Compound & Symmetry & System & Theory & Remark & Surface energy [J/m²] & experiment \\
\hline
PtPd2 & I4/mmm, no. 139 & (001) face, 11.9 Å thick film & DFT (PBEsol) & doubtful: it includes the strain energy of another functional's geometry & 1.91 & - \\
cotunnite-type calcium fluoride & - & (010) face, 8.9 Å thick film & DFT (r2SCAN) & - & 0.77 & CaF2 (Fm-3m): surface energy 0.45 J/m² (experimental) \\
monoclinic zirconia & P2_1/c, no. 14 & (010) face, 5.2 Å thick film & DFT-LDA & - & 2.72 & ZrO2 (monoclinic, P21/c): mean surface energy 2.9 J/m² (surface enthalpy, hydrated surface, averaged over facets, calorimetry on nanoparticles) \\
CoPd & Pmmn, no. 59 & (100) face, 4.0 Å thick film & optB88-vdW & doubtful: it includes the strain energy of another functional's geometry & 2.14 & - \\
InGa2AlP4 & Cm, no. 8 & (010) face, 3.9 Å thick film & DFT (r2SCAN) & - & 0.64 & - \\
RuCoNiGe6 & Imm2, no. 44 & (110) face, 6.6 Å thick film & r2SCAN+rVV10 & doubtful: it includes the strain energy of another functional's geometry & 1.07 & - \\
MnNiTe2 & P-3m1, no. 164 & (10-10) face, 13.9 Å thick film & MACE-MPA-0 (machine-learned potential) & - & 0.23 & - \\
CuSn4 & Ccce, no. 68 & (110) face, 11.1 Å thick film & DFT (r2SCAN) & doubtful: it includes the strain energy of another functional's geometry & 0.42 & - \\